First-principles data

monoclinic Mn5SnO12 (space group C2/m) by r²SCAN+U+rVV10 => second-order elastic constant C11 364 GPa, second-order elastic constant C12 75.4 GPa, second-order elastic constant C13 22.4 GPa, second-order elastic constant C22 364 GPa, second-order elastic constant C23 22.5 GPa, second-order elastic constant C33 47.0 GPa
CaTe2O5 (space group Pbcn) by DFT-r2SCAN => second-order elastic constant C44 14.9 GPa, second-order elastic constant C55 41.6 GPa, second-order elastic constant C66 22.5 GPa
triclinic BaNpO4(OH)·H2O (space group P-1) by DFT-r2SCAN => second-order elastic constant C11 83.0 GPa, second-order elastic constant C12 26.1 GPa, second-order elastic constant C13 45.6 GPa, second-order elastic constant C22 73.1 GPa, second-order elastic constant C23 38.6 GPa, second-order elastic constant C33 90.6 GPa
VFeCoPt (space group Pmmm) by DFT-r2SCAN => second-order elastic constant C11 272 GPa, second-order elastic constant C12 130 GPa, second-order elastic constant C13 135 GPa, second-order elastic constant C22 323 GPa, second-order elastic constant C23 135 GPa, second-order elastic constant C33 274 GPa
tetragonal Ti3TaFe2 (space group P4/mmm) by DFT-r2SCAN => second-order elastic constant C11 224 GPa, second-order elastic constant C12 29.3 GPa, second-order elastic constant C13 82.9 GPa, second-order elastic constant C33 236 GPa, second-order elastic constant C44 79.1 GPa, second-order elastic constant C66 45.7 GPa
monoclinic Nb2WTe6 (space group C2/m) by r²SCAN+rVV10 => second-order elastic constant C44 26.2 GPa, second-order elastic constant C55 28.1 GPa, second-order elastic constant C66 21.0 GPa, second-order elastic constant C15 13.1 GPa, second-order elastic constant C25 4.1 GPa, second-order elastic constant C35 23.4 GPa
monoclinic Li3(TeO3)(OH) (space group P2_1/m) by r²SCAN+rVV10 => second-order elastic constant C46 4.6 GPa
CaTi2SnO6 (space group Amm2) by DFT-r2SCAN => second-order elastic constant C44 42.5 GPa, second-order elastic constant C55 54.6 GPa, second-order elastic constant C66 100 GPa
orthorhombic TiTaRh (space group Cmcm) by DFT-r2SCAN => second-order elastic constant C44 101 GPa, second-order elastic constant C55 70.8 GPa, second-order elastic constant C66 77.2 GPa
SnTe3 (space group P4/nmm) by r²SCAN+rVV10 => second-order elastic constant C11 75.7 GPa, second-order elastic constant C12 57.4 GPa, second-order elastic constant C13 32.4 GPa, second-order elastic constant C33 60.5 GPa, second-order elastic constant C44 3.4 GPa, second-order elastic constant C66 50.0 GPa
hexagonal BaAuAs (space group P-6m2) by r²SCAN+rVV10 => second-order elastic constant C11 131 GPa, second-order elastic constant C12 53.7 GPa, second-order elastic constant C13 26.4 GPa, second-order elastic constant C33 92.1 GPa, second-order elastic constant C44 27.9 GPa
Sr2PdRhN2 (space group Pmmm) by DFT-r2SCAN => second-order elastic constant C11 324 GPa, second-order elastic constant C12 55.7 GPa, second-order elastic constant C13 42.8 GPa, second-order elastic constant C22 244 GPa, second-order elastic constant C23 52.1 GPa, second-order elastic constant C33 118 GPa
triclinic RbAs2S4 (space group P-1) by r²SCAN+rVV10 => second-order elastic constant C11 55.7 GPa, second-order elastic constant C12 16.5 GPa, second-order elastic constant C13 15.8 GPa, second-order elastic constant C22 16.5 GPa, second-order elastic constant C23 7.0 GPa, second-order elastic constant C33 38.4 GPa
monoclinic Cs2ZnO2 (space group P2_1/c) by DFT-r2SCAN => second-order elastic constant C11 45.1 GPa, second-order elastic constant C12 22.1 GPa, second-order elastic constant C13 25.4 GPa, second-order elastic constant C22 45.6 GPa, second-order elastic constant C23 24.6 GPa, second-order elastic constant C33 42.0 GPa
orthorhombic NbCuZnGa (space group Pmmm) by DFT-r2SCAN => second-order elastic constant C11 240 GPa, second-order elastic constant C12 122 GPa, second-order elastic constant C13 103 GPa, second-order elastic constant C22 239 GPa, second-order elastic constant C23 104 GPa, second-order elastic constant C33 218 GPa
monoclinic Li2HfS3 (space group C2/m) by DFT-r2SCAN => second-order elastic constant C11 117 GPa, second-order elastic constant C12 30.2 GPa, second-order elastic constant C13 20.1 GPa, second-order elastic constant C22 119 GPa, second-order elastic constant C23 19.8 GPa, second-order elastic constant C33 93.4 GPa
monoclinic Cu2AsPO7 (space group Cm) by DFT-r2SCAN => second-order elastic constant C44 75.6 GPa, second-order elastic constant C55 60.9 GPa, second-order elastic constant C66 28.1 GPa, second-order elastic constant C15 17.5 GPa, second-order elastic constant C25 33.2 GPa, second-order elastic constant C35 57.8 GPa
tetragonal BiAlSeCl4 (space group I-4) by r²SCAN+rVV10 => second-order elastic constant C16 -0.3 GPa
tetragonal CaRh2Si2 (space group I4/mmm) by DFT-r2SCAN => second-order elastic constant C11 251 GPa, second-order elastic constant C12 108 GPa, second-order elastic constant C13 72.4 GPa, second-order elastic constant C33 194 GPa, second-order elastic constant C44 78.2 GPa, second-order elastic constant C66 124 GPa
Pb2UO2(PO4)2 (space group P-1) by DFT-r2SCAN => second-order elastic constant C24 5.1 GPa, second-order elastic constant C25 -4.5 GPa, second-order elastic constant C26 9.1 GPa, second-order elastic constant C34 -4.9 GPa, second-order elastic constant C35 -4.8 GPa, second-order elastic constant C36 -2.4 GPa
ThPd2Si2 (space group I4/mmm) by DFT-r2SCAN => second-order elastic constant C11 230 GPa, second-order elastic constant C12 95.5 GPa, second-order elastic constant C13 127 GPa, second-order elastic constant C33 239 GPa, second-order elastic constant C44 84.9 GPa, second-order elastic constant C66 63.2 GPa
cubic perovskite potassium trifluoromanganate (space group Pm-3m) by r²SCAN+U => second-order elastic constant C11 128 GPa, second-order elastic constant C12 39.6 GPa, second-order elastic constant C44 25.0 GPa [experiment: C11 114.6 GPa (perovskite, single crystal, 298 K, Brillouin light scattering), C12 39.7 GPa (perovskite, 293 K, sound velocity), C44 25.6 GPa (cubic, single crystal, Brillouin scattering)]
orthorhombic Sc2CoP (space group Amm2) by DFT-r2SCAN => second-order elastic constant C44 63.0 GPa, second-order elastic constant C55 87.5 GPa, second-order elastic constant C66 92.4 GPa
tetragonal HfCu4Si2 (space group P4_2/mnm) by DFT-r2SCAN => second-order elastic constant C11 224 GPa, second-order elastic constant C12 135 GPa, second-order elastic constant C13 122 GPa, second-order elastic constant C33 255 GPa, second-order elastic constant C44 85.8 GPa, second-order elastic constant C66 86.3 GPa
orthorhombic TiTaSi (space group Fddd) by DFT-r2SCAN => second-order elastic constant C11 388 GPa, second-order elastic constant C12 81.5 GPa, second-order elastic constant C13 119 GPa, second-order elastic constant C22 381 GPa, second-order elastic constant C23 102 GPa, second-order elastic constant C33 333 GPa
V4O3F9 (space group P1) by r²SCAN+U => second-order elastic constant C45 -2.5 GPa, second-order elastic constant C46 -3.7 GPa, second-order elastic constant C56 -22.7 GPa
orthorhombic CsScUS5 (space group Cmcm) by r²SCAN+rVV10 => second-order elastic constant C44 8.2 GPa, second-order elastic constant C55 25.1 GPa, second-order elastic constant C66 22.3 GPa
monoclinic NaEr(PO4)F (space group C2/m) by DFT-r2SCAN => second-order elastic constant C44 51.8 GPa, second-order elastic constant C55 79.9 GPa, second-order elastic constant C66 32.9 GPa, second-order elastic constant C15 8.0 GPa, second-order elastic constant C25 -15.2 GPa, second-order elastic constant C35 6.3 GPa
tetragonal Ta4NbW4 (space group I4/mmm) by DFT-r2SCAN => second-order elastic constant C11 356 GPa, second-order elastic constant C12 182 GPa, second-order elastic constant C13 193 GPa, second-order elastic constant C33 358 GPa, second-order elastic constant C44 60.3 GPa, second-order elastic constant C66 57.4 GPa
orthorhombic caesium tribromide (CsBr3) (space group Pnma) by r²SCAN+rVV10 => second-order elastic constant C44 2.3 GPa, second-order elastic constant C55 5.3 GPa, second-order elastic constant C66 4.4 GPa
Ca3Zn3Al (space group C2/m) by DFT-r2SCAN => second-order elastic constant C44 29.0 GPa, second-order elastic constant C55 21.7 GPa, second-order elastic constant C66 31.6 GPa, second-order elastic constant C15 -1.9 GPa, second-order elastic constant C25 2.8 GPa, second-order elastic constant C35 -0.6 GPa
orthorhombic Y3Mg4Au4 (space group Immm) by DFT-r2SCAN => second-order elastic constant C44 11.5 GPa, second-order elastic constant C55 23.5 GPa, second-order elastic constant C66 45.3 GPa